r²SCAN+rVV10 run on N2H8ThW6S20Br8Cl6 (space group P-1), (001) surface finished: semilocal electron affinity = 2.54 eV, semilocal ionisation energy = 4.86 eV
r2SCAN run on Ca5O(PO4)3 (space group P63/m) finished: volume = 12.6 Å³ per atom
r2SCAN run on zinc hafnium tantalum oxide ZnHfTa2O8 (space group C2/c, #15) finished: electronic permittivity = 4.66, lowest optical vibration at Γ = 65 cm⁻¹, highest vibration at Γ, with the longitudinal shift = 849 cm⁻¹
r2SCAN run on LiGdHg16Be2Se20 (space group P-4, #81), (110) slab finished: surface energy = 0.27 J/m²